DFT results

[HSE06 hybrid DFT] Mo2PtS3Se3 (space group P3m1, no. 156): density of states N(E) averaged over approximately E_F ± 0.2 eV = 0.147 states/eV per atom
[r2SCAN meta-GGA] RaN2 (space group C2/c): density of states N(E) averaged over approximately E_F ± 0.2 eV = 0.531 states/eV per atom
[HSE06 hybrid DFT] HfTa2NbC4 (space group Pmm2), on the lattice of HfTa2VC4: density of states N(E) averaged over approximately E_F ± 0.2 eV = 0.261 states/eV per atom
[SG4] NiAuCaGe2 (space group I-4m2, no. 119): density of states N(E) averaged over approximately E_F ± 0.2 eV = 0.548 states/eV per atom
[HSE06 hybrid DFT] Cu2Ta3 (space group I4/mmm, no. 139): density of states N(E) averaged over approximately E_F ± 0.2 eV = 0.440 states/eV per atom
[MS2] LiCu (space group Pm-3m, no. 221): density of states N(E) averaged over approximately E_F ± 0.2 eV = 0.301 states/eV per atom
[PBEsol+SOC] HfSTe (space group R-3m, no. 166): density of states N(E) averaged over approximately E_F ± 0.2 eV = 0.244 states/eV per atom
[SOGGA] CoRuSc4 (space group I422, no. 97): density of states N(E) averaged over approximately E_F ± 0.2 eV = 1.017 states/eV per atom
[HSE06 hybrid DFT] HfTiTa4 (space group F-43m), on the lattice of HfZrTa4: density of states N(E) averaged over approximately E_F ± 0.2 eV = 2.128 states/eV per atom
[N12-SX] LuC8 (space group P6/mmm): density of states N(E) averaged over approximately E_F ± 0.2 eV = 0.147 states/eV per atom
[LDA (VWN)] Mo3Hf (space group P4/mmm, no. 123): density of states N(E) averaged over approximately E_F ± 0.2 eV = 0.735 states/eV per atom, average band velocity magnitude at E_F = 6.134 10⁵ m/s
[vdW-DF3-opt1] NiPtB2 (space group Pmn2_1, no. 31), on the lattice of CoNiB2: density of states N(E) averaged over approximately E_F ± 0.2 eV = 0.339 states/eV per atom